Simulation summary

We ran r2SCAN on CoMnO(PO4) [C2/c] and found that its magnetization M is 0.00 μB per atom.
We ran r2SCAN+rVV10 on SnBiAsTe [F-43m] and found that its magnetization M is 0.00 μB per atom.
We ran r2SCAN on (H3O)CoBr3 [P2_1] and found that its magnetization M is 0.00 μB per atom.
We ran PBE on Be(CN)2 [P-43m] and found that its magnetization M is 0.00 μB per atom.
When Fe4PtP [P-3m1] is calculated with r2SCAN, the magnetization M is 1.88 μB per atom.
When LiHg2O2 [C2/m] is calculated with r2SCAN, the magnetization M is 0.00 μB per atom.
We ran HSE06+D3 on Bi2MgSe2S2 [R-3m] and found that its magnetization M is 0.00 μB per atom.
We ran r2SCAN on Mn2Ni2GeSb [I-42d] and found that its magnetization M is 1.24 μB per atom.
When DyCrB4 [Pbam] is calculated with PBEsol (remark: 4f moments left out), the magnetization M is 0.00 μB per atom.
When NaNbSe2 [P-6m2] is calculated with r2SCAN, the magnetization M is 0.00 μB per atom.
When NaVN2 [Pna2_1] is calculated with PBE, the magnetization M is 0.00 μB per atom.
We ran r2SCAN+D4 on IrSeI [P4_2/mmc] and found that its magnetization M is 0.00 μB per atom.